First-principles data

| crystal | space group | theory | remark | magnetization M [μ_B/atom] |
|---|---|---|---|---|
| Ta2RhZn | P4/nmm | r²SCAN | - | 0.00 |
| Zr3NbOs3Si2 | P-62m | r²SCAN | - | 0.00 |
| K2HgZnH4 | I-42m | r²SCAN | - | 0.00 |
| AlHf2O3 | Cmmm | r²SCAN | - | 0.00 |
| ZrAu2Al2 | I222 | r²SCAN | - | 0.00 |
| MgCoC | P4/nmm | r²SCAN | - | 0.00 |
| BiVO4 (bismuth vanadate) | C2221 | r²SCAN | - | 0.00 |
| Ni2MoO5 | P-1 | r2SCAN+U | - | 0.00 |
| Fe2Ni2Ir | Cmcm | r²SCAN | - | 1.70 |
| InCr2BS6 | Pna21 | r2SCAN+rVV10 | - | 0.00 |
| ZnNi3O4 | R3m | r2SCAN+U | - | 0.00 |
| AlTaWO7 | Cc | r2SCAN+rVV10 | - | 0.00 |
| Os4Ir2B5 | P63/mmc | r²SCAN | - | 0.00 |
| A15 Ta3Sn | - | r²SCAN | - | 0.00 |
| LaW4N5 | P4/mmm | r²SCAN | - | 0.00 |
| CaMnO(SeO3) | P21/c | r2SCAN+U | - | 0.00 |
| AgNOF4 | I4/m | r²SCAN | - | 0.00 |
| MnFe2CoPt4 | P4/mmm | r²SCAN | the magnetic order is undecided | 0.66 |
| Cu2SnO4 | P-1 | r2SCAN+U | - | 0.00 |
| Lu2CuFeO5 | R3m | r2SCANh | - | 0.00 |
| DyZr3N2 | Amm2 | r²SCAN | 4f moments left out | 0.00 |
| TiNbCrMnNi | P21/m | r²SCAN | - | 0.05 |
| InAsSe3 | R-3 | r2SCAN+rVV10 | - | 0.00 |
| V2GaSn | P4/nmm | r²SCAN | - | 0.00 |